Simulation summary

1. YLaSiGeO7 (space group P1, triclinic): MACE-MPA-0 (machine-learned potential) bulk modulus B0 111 GPa
2. Co-Cu-Al compound CoCuAl2 (space group P4/mmm, tetragonal): SevenNet-0 (machine-learned potential) bulk modulus B0 127 GPa
3. sodium magnesium cadmium chloride Na4MgCdCl8 (space group P2/m, monoclinic): DFT-PBEsol bulk modulus B0 28 GPa
4. YSc2AlN4 (space group Cmmm): PET-OMat-S (machine-learned potential) bulk modulus B0 186 GPa
5. CdMgSSe (space group Pmm2, orthorhombic): DFT-PBE bulk modulus B0 50 GPa
6. GeSn2SiO8 (space group Pmmm): SevenNet-0 (machine-learned potential) bulk modulus B0 219 GPa
7. Mg6As3P (space group R-3m, rhombohedral): DFT-PBEsol bulk modulus B0 54 GPa
8. Co-Pt-Cu compound CoPtCu (space group P3m1, trigonal): DFT-PBEsol bulk modulus B0 222 GPa
9. PbSi5GeC5 (space group Cm, monoclinic): PET-MAD-S 1.6 (machine-learned potential) bulk modulus B0 154 GPa
10. Fe-Pt-Pd-Ni compound Fe3Pt2Pd3Ni4 (space group P2/m, monoclinic): PET-OMat-S (machine-learned potential) bulk modulus B0 151 GPa
11. calcium yttrium selenide CaY2Se4 (space group P2/m, monoclinic): DFT-PBEsol bulk modulus B0 45 GPa
12. Ta-W-Mo compound TaW2Mo2 (space group Fmm2, orthorhombic): EAM (force field) bulk modulus B0 267 GPa
13. indium gallium antimonide InGa2Sb3 (space group I-4m2, tetragonal): DFT-PBEsol bulk modulus B0 48 GPa
14. α-LiAlO2: DFT-PBE bulk modulus B0 141 GPa
15. ferroelectric LiTaO3: MACE-MPA-0 (machine-learned potential) bulk modulus B0 118 GPa; vs experiment: bulk modulus = 126.36 GPa (trigonal, 298 K, adiabatic, Hill average of single-crystal elastic constants)
16. Ni-Bi compound NiBi2 (space group C2/m, monoclinic): DFT-PBE bulk modulus B0 47 GPa